Calculated properties

single Mg atom on S-deficient freestanding monolayer 1T-HfS₂, with a closest pair of S atoms removed from the top and bottom surfaces, transition-state structure for through-plane migration across the sheet
functional: r2SCAN+rVV10
remark: the spin state depends on the k-mesh
Hirshfeld atomic spin moment, Mg: 0.00 μB
total spin magnetic moment: 0 μB